First-principles data

pristine ruthenium (0001) substrate, surface Ru atom (bonded to 9 Ru, and to I of the adsorbate; level with the adsorbate-free surface's top heavy atom; one of 8 alike) beside intact adsorbed TiI4, coverage 0.99 per nm² | r2SCAN+rVV10 (remark: partly dissociated, with a bond stretched by over 18%; at best metastable, as a reacted form is lower) | length of the shortest ruthenium–ruthenium bond 2.57 Å | largest bond length d(Ru–Ru) 2.75 Å | Ru–I bond length to the adsorbate 2.80 Å